Calculated properties

HF attack on a Ge(OH)₃-OGe(OH)₃ cluster representing GeO₂ with Ge–O bond rupture in aqueous medium, 6 further explicit waters, etchant at 1 mol/L, associative path by PBE0-D3(BJ)/SMD//B3LYP-D4 (remark: this method missed its lab check) → ΔGPC relative to isolated reactants (T = 25 °C) 6.5 kJ/mol
reaction Pt(Cp)* + O* → Pt(cyclo[CCHCHCHCH])* + OH* on Pt(111) by optB88-vdW//rev-vdW-DF2 (remark: this method puts whole depositions too far uphill; an adsorbate's ring lies on the surface, and has nearly left its metal) → ΔrE for separately adsorbed species 0.30 eV
reaction AlH2(acac)* → AlH(acac)* + H* on Al/Ru-terminated RuAl(110), acac: acetylacetonate by optB88-vdW//rev-vdW-DF2 (remark: the same calculation in rev-vdW-DF2 missed its lab check; the top lies below the separated reactants or products) → Ea from the adsorbed reactant 0.06 eV, energy of the activated complex relative to the reactant in the gas phase -3.59 eV
amorphous In-Ga-O with In:Ga = 1:2, In atom (bonded to 6 O; 3.68 Å from the defect) at an O vacancy holding one H (charge -1; as H on metal; the missing O was bonded to 3 Ga; nearest metals Ga at 1.6 Å, In at 2.2 Å, Ga at 2.3 Å, Ga at 2.9 Å and Ga at 3.4 Å) by DFT-r2SCAN (remark: not checked against measurements; a learned potential made the glass; metals trap two of the electrons, and in HSE06 such forms are almost never as stable as charge +1; without the cell's charged background, about 0.2 eV higher per unit of positive charge; with the core hole its sign may differ) → In 1s XPS binding energy shift (initial-state approximation) referenced to the mean of all In sites in the defect-free film -0.60 eV, defect-induced initial-state shift in the In 1s binding energy of the same atom -0.01 eV
3R-MoS₂, lead atom occupying a molybdenum lattice site (Pb_Mo), in the growth that favours it most, with chemical potentials relative to the elements of -1.34 eV for Pb and -2.97 eV for Mo by r²SCAN+rVV10 with HSE06 band edges (remark: the defect may not keep this charge in a larger cell; not checked against measurements) → defect formation energy of the +1 charge state for EF at the valence band edge 5.58 eV
4H-SiC (P6₃mc), carbon antisite on the silicon site paired with a phosphorus atom occupying a silicon lattice site (C_Si–P_Si), 4H polytype, charge -1, C1 symmetry, local vibrational mode: the only one found about its light atoms, mainly a stretch of C-P by RPBE at r²SCAN's lattice (remark: further local modes may be missing; may lie within the host's longitudinal optical band) → harmonic wavenumber ν̃ 994 cm-1
monoclinic HfO₂ (P2₁/c), iridium atom occupying a hafnium lattice site (Ir_Hf), charge 0, spin 1/2, about C1 symmetry, nucleus: O with 1 Ir at 2.09 Å and 3 Hf at 2.17 to 2.29 Å, 2.09 Å from the atom with the most spin by DFT-HSE06 → Fermi contact hyperfine coupling a_iso of ¹⁷O -12.4 MHz, electron–nuclear dipolar coupling constant T for ¹⁷O (A∥ = A_iso + 2T) -7.15 MHz, ¹⁷O CQ -4.18 MHz, η 0.29, ∫(ρ↑ − ρ↓) dV over the atom's Voronoi cell 0.040 electrons, l = 0 projected spin population in the atom's PAW sphere 0.002 electrons
an extra Ir atom in hydrogenated amorphous carbon (a-C:H) with 36% H, charge -1, mean over cells' lowest sites by DFT-r2SCAN (remark: this method missed its lab check; the glass is a bond-switching model; charge or spin leaves the guest in some cells) → NN distance around Ir 1.57 Å
monoclinic Al₇BN₈ (Cm), iron atom occupying a boron lattice site (Fe_B), an ordered alloy by DFT-HSE06 (remark: a charge may not be stable; the carriers may be the host's own; this method missed its lab check) → lowest thermodynamically stable charge state -3 e
(101)-oriented α-cristobalite SiO₂ with 4.9 single surface silanol groups per square nanometer, etch step (*CH2)SiF3 + H2O(g) → *CH3 + SiF3(OH)(g) (H2O breaking the last Si-C back bond), 1.63 nm² cell by HSE06-D3(BJ)//r²SCAN+rVV10 → calculated gap between the highest occupied and lowest unoccupied levels of the thin slab before reaction, including surface states 7.75 eV, E_HOMO (slab, before reaction, vs. vacuum) -9.19 eV, vacuum-referenced lowest unoccupied eigenvalue of the slab prior to the step -1.44 eV, calculated thin-slab energy gap at the reaction saddle point, taking surface states into account 6.73 eV, calculated band gap Eg of the thin slab after reaction (surface states included, any gas-phase product removed) 7.42 eV, highest occupied orbital energy ε_HOMO of the slab relative to E_vac (post-step, any volatile product removed) -8.66 eV
Al(Me-amd)Cl2 adsorbed on Al/Cu-terminated η2-CuAl(001) (axes b < c < a), Me-amd: N,N'-dimethylacetamidinate by detailed balance with unit sticking on r²SCAN+rVV10//rev-vdW-DF2 (remark: the same calculation in rev-vdW-DF2 missed its lab check on binding energies) → log10(k_des/s⁻¹) at 200 °C -2.5, log10(k_des/s⁻¹) at 300 °C 1.4, log10(k_des/s⁻¹) at 400 °C 4.1
Ga at the Mo(110)/α-quartz SiO₂(0001) coincidence interface with O-terminated SiO₂, most stable interstitial site, one solute atom per 1.19 nm², matched at 17:6 surface cells, rotated by 4.7°, SiO2 strained by -0.9% and -4.3% by DFT-r2SCAN (remark: not checked against measurements; an idealized interface, with no sites tried inside the SiO2; the partner has distorted) → E_seg vs. substitutional solute in bulk Mo (E_seg < 0: segregation favored) -0.71 eV